Simulation summary

According to transition-state theory on HSE06-D3(BJ)//r2SCAN+rVV10, the reaction Ru(tmm)(CO)3 → Ru(tmm)(CO)2* + CO (Ru(tmm)(CO)3 = tricarbonyl(trimethylenemethane)ruthenium) at a full inhibitor layer of butanoic acid (bound by nPrCOOH + NH2* → C4H7O2* + NH3; 4.3 per nm²), less one molecule per cell, on a-Si$_{3}$N$_{4}$ with 4.3 NH$_{2}$/nm² and 4.3 NH/nm² (1.16 nm² cell, gas at 10 Pa) (remark: not checked against measurements; its edge-sharing tetrahedra may be unusually reactive; one patch of a glass that a learned potential made; the slab has a lower form; with estimated vibrations) has a log10 of the rate constant of the reaction from the adsorbed state in s⁻¹ (250 °C) of -8.3.

At the transition-state theory on HSE06-D3(BJ)//r2SCAN+rVV10 level, the reaction O-[C8H11O2Si]* + HfCl4 → O-HfCl3* + [C8H11O2Si]Cl at a full inhibitor layer of trimethoxy(phenyl)silane (bound by SiPh(OMe)3 + H* → SiC8H11O2* + CH4O; 2.1 per nm²) on a-SiO$_{2}$ slab with 4.1 surface OH per nm² (1.45 nm² cell, gas at 10 Pa) (remark: not checked against measurements; one patch of a glass that a learned potential made; the slab has a lower form; with estimated vibrations) shows a log10 of the rate constant of the reaction from the adsorbed state in s⁻¹ (250 °C) of -12.4.

According to transition-state theory on rev-vdW-DF2//r2SCAN+rVV10, the reaction [CH3O3S]* + Hf(NMe2)4 → NMe2* + [CH3O3S]Hf(NMe2)3* (Hf(NMe2)4 = tetrakis(dimethylamido)hafnium) at a full inhibitor layer of methanesulfonic acid (bound by MeSO3H + OH* → CH3SO3* + H2O; 4.2 per nm²) on a-HfO$_{2}$ slab with 6.7 surface OH per nm² (1.19 nm² cell, gas at 10 Pa) (remark: not checked against measurements; from a constrained structure, not a true saddle; one patch of a glass that a learned potential made; the constraint may raise the top; with estimated vibrations) has a log10 of the rate constant of the reaction from the adsorbed state in s⁻¹ (250 °C) of -7.0.

According to transition-state theory on rev-vdW-DF2//r2SCAN+rVV10, the reaction Hf(MeCp)2Me(OMe) → Hf(MeCp)2(OMe)* + Me* (Hf(MeCp)2Me(OMe) = methoxo(methyl)bis(methylcyclopentadienyl)hafnium) at a full inhibitor layer of (dimethylamino)trimethylsilane (bound by SiMe3(NMe2) → SiC5H14N* + ½ H2; 1.9 per nm²) on bare ruthenium(0001) (1.57 nm² cell, gas at 10 Pa) (remark: not checked against measurements; from a constrained structure, not a true saddle; the inhibitors move aside, over an unknown barrier; the top may be a constrained point on the way into the layer; with estimated vibrations) has a log10 of the rate constant of the reaction from the adsorbed state in s⁻¹ (250 °C) of -0.3.

At the transition-state theory on rev-vdW-DF2//r2SCAN+rVV10 level, the reaction [C2H3O2]* + Ru(EtCp)2 → EtCp* + [C2H3O2]Ru(EtCp)* (Ru(EtCp)2 = bis(ethylcyclopentadienyl)ruthenium) at a full inhibitor layer of acetic acid (bound by AcOH + OH* → C2H3O2* + H2O; 5.4 per nm²), less one molecule per cell, on amorphous Al2O3 with 7.2 OH per nm² (1.11 nm² cell, gas at 10 Pa) (remark: not checked against measurements; from a constrained structure, not a true saddle; one patch of a glass that a learned potential made; the reference layer relaxed to a lower form; the slab has a lower form; with estimated vibrations) shows a log10 of the rate constant of the reaction from the adsorbed state in s⁻¹ (250 °C) of -29.4.

At the transition-state theory on optB88-vdW//r2SCAN+rVV10 level, the reaction EtOH → OEt* + H* (by O-H scission; EtOH = ethanol) on hydroxylated monoclinic ZrO2(-111), with 4.5 bridging OH per nm² (1.33 nm² cell, gas at 10 Pa) (remark: r2SCAN+rVV10 missed its lab check on sticking probabilities; a lower path may exist; includes a rearrangement of the surface; with estimated vibrations) shows a log10 of the rate constant of the reaction from the adsorbed state in s⁻¹ (250 °C) of 8.6.

According to transition-state theory on rev-vdW-DF2//r2SCAN+rVV10, the reaction HfCp(NMe2)3 → Hf(C5H5)(NMe2)2* + NMe2* (HfCp(NMe2)3 = (cyclopentadienyl)tris(dimethylamido)hafnium) at a full inhibitor layer of pyridine (bound by pyridine → C5H4N* + ½ H2; 4.7 per nm²) on bare W(110) (1.48 nm² cell, gas at 10 Pa) (remark: not checked against measurements; from a constrained structure, not a true saddle; with estimated vibrations) has a log10 of the rate constant of the reaction from the adsorbed state in s⁻¹ (250 °C) of -45.2.